Simulation summary

a free-standing (011) film of 8 cation layers cut from polar orthorhombic (Pca21) Hf0.5Zr0.5O2, polar axis c, Hf and Zr in alternate planes, with 1 × (O replaced by N on the positive face and O replaced by F on the negative face) per 37 Å² cell by PBEsol on r2SCAN+rVV10 geometries (remark: not checked against measurements; the bare film is only metastable) → energy change from the bare film (per pair of charges put on the faces, taking up HF and NH3 and giving off H2O, negative if favorable) 0.014 eV
a free-standing (010) film of 6 cation layers cut from antipolar orthorhombic (Pbca) ZrO2, indexed on a 10.1 × 5.3 × 5.1 Å cell, with 2 HF taken up on each face per 51 Å² cell by PBEsol on r2SCAN+rVV10 geometries (remark: not checked against measurements; the bare film is only metastable) → adsorption energy per HF relative to the bare film (negative if favorable) -2.341 eV
a free-standing (001) film of 2 cation layers cut from polar orthorhombic (Pca21) HfO2, polar axis c, with 2 H2O taken up on each face per 26 Å² cell by one-shot HSE06 on r2SCAN+rVV10 orbitals and geometries (remark: the same calculation in r2SCAN+rVV10 missed its lab check; includes the effect of the field from its faces' net charge; it may have no barrier to the lower form; rough, as the bare film leaves this phase; only metastable) → adsorption energy per H2O relative to the bare film (negative if favorable) -0.981 eV